First-principles data

[DFT-PBEsol] Co1 Cu3 Ni1 [Fmm2, #42], I4mm atomic arrangement: average volume per atom = 10.9 Å³ per atom
[DFT-PBEsol] PbTe [P63mc], on the lattice of HgTe: calculated E_gap = 0.28 eV [expt.: unstrained PbTe (rock salt, Fm-3m): band gap = 0.31 eV (300 K)]
[RS-DDH] Cs2InH4F [P4/mmm]: calculated direct band gap = 3.701 eV, median photon energy hν for optical transitions = 10.35 eV
[GFN1-xTB (tight binding)] Al5B2P2As5 [R3m], +2% biaxial strain in the (0001) plane: average volume per atom = 19.5 Å³ per atom
[DFT-PBEsol] ordered Al2Sn0.5Si0.5Te [I-4, #82], (001) plane strained biaxially by +1%: average volume per atom = 28.3 Å³ per atom
[WC] Al1 Ca1 Pt2 Sn1 [P4/nmm, #129]: D(E) averaged from about 0.2 eV below to about 0.2 eV above E_F = 0.578 states/eV per atom
[DFT-PBEsol] Cr1 Ga1 [Pm-3m, #221], under uniaxial strain of +1.6% in the [111] direction, other dimensions fixed: D(E) averaged from about 0.4 eV below to about 0.4 eV above E_F = 0.877 states/eV per atom, maximum site-projected spin moment = 2.644 μB, total energy per atom referenced to zero strain = 1.855 meV per atom, uniaxial stress (tension positive) = 3.079 GPa
[optPBE-vdW] Ta3Cr2Mo4 [P-3m1] (remark: doubtful: it includes the strain energy of another functional's geometry): E_form = 0.01 eV per atom
[PET-OMAD-S+D3(BJ) (machine-learned potential)] XeF4 (xenon tetrafluoride) [I4/m, #87], pressure: 4 GPa: min. optical phonon freq. at Γ (imag. as negative) = 187.4 cm⁻¹
[DFT-PBEsol] Al3 As2 B3 P4 [P3m1, #156]: average volume per atom = 16.5 Å³ per atom
[DFT-PBEsol] Ca8 Ni3 Pb1 [Pm, #6], keeping the Ca8CuNi3 lattice: D(E) averaged from about 0.4 eV below to about 0.4 eV above E_F = 0.874 states/eV per atom
[DFT-r2SCAN] Ge1 Ni1 Pt5 Si2 [I-4m2, #119]: average volume per atom = 15.4 Å³ per atom
[DFT-r2SCAN] Co1 Cu15 [P-6m2, #187]: D(E) averaged from about 0.4 eV below to about 0.4 eV above E_F = 0.425 states/eV per atom, spin polarisation of the electronic states near the Fermi level = -24.03 %, maximum site-projected spin moment = 1.922 μB
[DFT-HSE06] Pb1 S2 Sn1 [Amm2, #38], (001) plane strained biaxially by +1% (remark: doubtful: the k-points may have missed a band edge, or a crossing of bands): calculated direct band gap = 1.762 eV
[vdW-DF-cx] Hf1 Nb1 Pt1 S6 [P3m1, #156]: D(E) averaged from about 0.2 eV below to about 0.2 eV above E_F = 0.275 states/eV per atom
[DFT-r2SCAN] Bi1 K2 O6 Ru1 [Fm-3m, #225], keeping the K2NbRuO6 lattice: ⟨d_NN⟩ = 2.089 Å, mean Bi-site bond distance (CN = 6) = 2.033 Å
[optB88-vdW] Al1 Ba1 La1 O4 [I4mm, #107], keeping the BaLaFeO4 lattice: calculated direct band gap = 3.142 eV
[DFT-HSE06] Ag2 Mg1 Mn1 O4 [P2/m, #10], (001) plane strained biaxially by -2.25%: maximum site-projected spin moment = 2.765 μB, total energy per atom referenced to zero strain = 10.56 meV per atom, average of the two in-plane principal stresses (tension taken as positive) = -6.651 GPa
[SCAN+rVV10] ZrTe5 (zirconium pentatelluride) [Cmcm, #63], +0.75% [001] uniaxial strain: total energy per atom referenced to zero strain = 0.398 meV per atom, uniaxial stress (tension positive) = 0.535 GPa
[PET-MAD-S 1.6 (machine-learned potential)] MgCu2WN4 [I-42m]: min. optical phonon freq. at Γ (imag. as negative) = 129.2 cm⁻¹
[DFT-r2SCAN] ScBi2O4Cl [P4/mmm]: min. optical phonon freq. at Γ (imag. as negative) = 51.37 cm⁻¹
[DFT-PBEsol] Al3 C4 Mo1 [R-3m, #166]: E_form = 0.28 eV per atom
[DFT-HSE06] Al2 C2 Nb1 Zr3 [P3m1, #156], (0001) biaxial strain, ε_∥ = +2%, ε_⊥ = 0: calculated E_gap = 0.00 eV
[DFT-PBEsol] Ag1 As1 Cu2 Se4 [P-42m, #111]: E_form = 0.02 eV per atom